Task: estimate the r2SCAN+D3(BJ) result for a 2D sheet of SeTeZr (#186) (5L).
Answer: average nearest-neighbor distance ⟨dNN⟩ 2.760 Å, thickness between the outermost atoms 29.78 Å and average layer-to-layer distance 6.614 Å

Task: estimate the DFT-PBEsol result for NaCl-type DySe(001) surface (11.5 Å thin film).
Answer: average nearest-neighbor distance ⟨dNN⟩ 2.818 Å, separation of the film's two opposite outermost atomic planes 8.883 Å and minimum distance between any two atoms 2.762 Å

Task: estimate the rev-vdW-DF2 result for a 2D sheet of Au2F8Sb (#12) (2L).
Answer: average nearest-neighbor distance ⟨dNN⟩ 1.928 Å, thickness between the outermost atoms 6.780 Å and average layer-to-layer distance 4.381 Å

Q: What does DFT (r2SCAN) give for Cr2O6Re(100) surface (#136) (6.7 Å thin film)?
A: The average nearest-neighbor distance ⟨dNN⟩ is 1.863 Å, the separation of the film's two opposite outermost atomic planes is 6.411 Å and the minimum distance between any two atoms is 1.788 Å.

Task: estimate the DFT (r2SCAN) result for GeSb2Se2Te2(10-11) surface (#166) (10.6 Å thin film).
Answer: average nearest-neighbor distance ⟨dNN⟩ 2.711 Å, separation of the film's two opposite outermost atomic planes 11.40 Å and minimum distance between any two atoms 2.498 Å

Task: estimate the DFT (r2SCAN) result for MnP-type TeZr(110) surface (#62) (5.0 Å thin film).
Answer: average nearest-neighbor distance ⟨dNN⟩ 2.861 Å, separation of the film's two opposite outermost atomic planes 5.025 Å and minimum distance between any two atoms 2.848 Å

Task: estimate the DFT (r2SCAN) result for AlCaGa2InIr(001) surface (#51) (21.3 Å thin film).
Answer: average nearest-neighbor distance ⟨dNN⟩ 2.655 Å, separation of the film's two opposite outermost atomic planes 19.91 Å and minimum distance between any two atoms 2.402 Å

Task: estimate the DFT-PBEsol result for a (10-11) slab of IrPd2Sn4 (thickness ≈ 11 Å, indices referred to the ordered cell, Ge substituted for the outermost Sn).
Answer: average nearest-neighbor distance ⟨dNN⟩ 2.601 Å, thickness between the outermost atoms 8.403 Å and shortest interatomic distance between a substituted site and the remainder of the film 2.435 Å

Task: estimate the DFT-PBEsol result for a (111) slab of Ir3Rh (t ≈ 9 Å, outermost Rh atoms replaced with Zr).
Answer: average nearest-neighbor distance ⟨dNN⟩ 2.637 Å, thickness between the outermost atoms 7.108 Å and shortest interatomic distance between a substituted site and the remainder of the film 2.714 Å

Task: estimate the DFT-PBEsol result for a (100) slab of Fe2O3 (t ≈ 10 Å, outermost Fe atoms replaced with Al).
Answer: average nearest-neighbor distance ⟨dNN⟩ 1.840 Å, thickness between the outermost atoms 9.009 Å and shortest interatomic distance between a substituted site and the remainder of the film 1.786 Å

Task: estimate the DFT (r2SCAN) result for TaZn3(0001) surface (#194) (20.0 Å thin film).
Answer: average nearest-neighbor distance ⟨dNN⟩ 2.674 Å, separation of the film's two opposite outermost atomic planes 18.58 Å and minimum distance between any two atoms 2.583 Å

Q: What does HSE06+D3 give for a 2D sheet of BrClO2Sc2 (#25) (2L)?
A: The average nearest-neighbor distance ⟨dNN⟩ is 2.245 Å, the thickness between the outermost atoms is 14.35 Å and the average layer-to-layer distance is 8.691 Å.